Calculated properties

cubic EuSn3 in Pm-3m, (110) face, top layer 2 Sn, then EuSn; DFT (r2SCAN); work function: 4.19 eV
tetragonal Ba3Nb5O15 in P4/mbm, (110) face, top layer half a plane of Ba, then O; DFT (r2SCAN); work function: 2.40 eV
orthorhombic Ba7TeSe5 in Cmcm, (010) face, top layer Te, then 2 Se and 2 Ba; r2SCAN+rVV10; work function: 4.09 eV
monoclinic SrMg11Ag in C2/m, (010) face, top layer 2 Mg, then 2 Mg and 2 Mg; DFT (r2SCAN); work function: 3.56 eV
layered hexagonal MgMoN2, (10-11) face, top layer Mo, then N; DFT (r2SCAN); work function: 4.10 eV
VMnFeSi in F-43m, (100) surface, ending in VSi over MnFe; DFT (r2SCAN); work function: 3.84 eV
B2 TiRu, (100) face, top layer Ti, then Ru; DFT (r2SCAN); work function: 3.97 eV
cubic CrRh3 in Pm-3m, (100) face, top layer CrRh, then 2 Rh; DFT (r2SCAN); work function: 4.72 eV